- amorphous Al2O3-GeO2-SiO2-SrO (36.1 mol% SiO2, 20.5 mol% Al2O3 and 6 mol% SrO, balance GeO2): r2SCAN+rVV10 (remark: a learned potential made the glass) density 3.237 g/cm³, Young's modulus 75.421 GPa, mean coordination of the cations 4.362, mean bond length 1.813 Å, formation energy -2.636 eV/atom
- amorphous Zn29In27Ge23Sn21 oxide: r2SCAN+rVV10 (remark: a learned potential made the glass) density 5.984 g/cm³, Young's modulus 102.894 GPa, mean coordination of the cations 5.044, mean bond length 2.015 Å, formation energy -1.731 eV/atom
- amorphous Mg0.57Si0.36Ti0.07OxNy (N/(N+O) = 0.1): a learned potential density 2.853 g/cm³, number density 83.107 atoms/nm³, mean coordination of the cations 4.588
- amorphous Fe89Hf11: r2SCAN meta-GGA (remark: a learned potential made the glass) density 8.842 g/cm³, mean coordination 12.61, mean bond length 2.651 Å, formation energy 0.072 eV/atom
- amorphous Zr88Si12 oxide: r2SCAN+rVV10 (remark: a learned potential made the glass) density 5.182 g/cm³, Young's modulus 129.811 GPa, mean coordination of the cations 6.237, mean bond length 2.096 Å, formation energy -3.571 eV/atom
- amorphous Hf50Zr31Si19 oxide: r2SCAN+rVV10 (remark: a learned potential made the glass) density 6.93 g/cm³
- amorphous Pt11Ti59W6Zr24: r2SCAN meta-GGA (remark: a learned potential made the glass) density 7.498 g/cm³, mean coordination 12.39, mean bond length 2.968 Å, formation energy -0.142 eV/atom
- amorphous Al74Sr15Zr11 oxide: r2SCAN+rVV10 (remark: a learned potential made the glass) density 3.58 g/cm³
- amorphous MgO-SiO2-Al2O3 (34.2 mol% SiO2 and 7 mol% Al2O3, balance MgO): a learned potential density 2.751 g/cm³, number density 82.291 atoms/nm³, mean coordination of the cations 4.489
- amorphous Al2O3-HfO2-Ta2O5 (46.2 mol% HfO2 and 3.8 mol% Ta2O5, balance Al2O3): r2SCAN+rVV10 (remark: a learned potential made the glass) density 5.858 g/cm³, Young's modulus 156.108 GPa, mean coordination of the cations 5.256, mean bond length 1.931 Å, formation energy -3.370 eV/atom
- amorphous As6Ge7Te87: r2SCAN+rVV10 (remark: a learned potential made the glass) density 5.609 g/cm³, Young's modulus 18.944 GPa, mean coordination 2.377, mean bond length 2.767 Å, formation energy 0.108 eV/atom
- amorphous In60W18Al11Hf11 oxide: r2SCAN+rVV10 (remark: a learned potential made the glass) density 6.812 g/cm³, Young's modulus 93.384 GPa, mean coordination of the cations 5.474, mean bond length 2.064 Å, formation energy -2.256 eV/atom
- amorphous Ta2O5-HfO2-La2O3-WO3 (36.9 mol% HfO2, 15.4 mol% La2O3 and 9.2 mol% WO3, balance Ta2O5): r2SCAN+rVV10 (remark: a learned potential made the glass) density 7.659 g/cm³, Young's modulus 87.034 GPa, mean coordination of the cations 6.106, mean bond length 2.129 Å, formation energy -3.286 eV/atom
- amorphous Ti30Cu20Ni20Nb15Zr15: r2SCAN meta-GGA (remark: a learned potential made the glass) density 7.02 g/cm³
- amorphous In11Sb12Te77: r2SCAN+rVV10 (remark: a learned potential made the glass) density 5.876 g/cm³, Young's modulus 20.909 GPa, mean coordination 2.725, mean bond length 2.886 Å, formation energy -0.041 eV/atom
- amorphous HfO2-Ta2O5-Y2O3 (21.9 mol% Ta2O5 and 7.1 mol% Y2O3, balance HfO2): r2SCAN+rVV10 (remark: a learned potential made the glass) density 8.62 g/cm³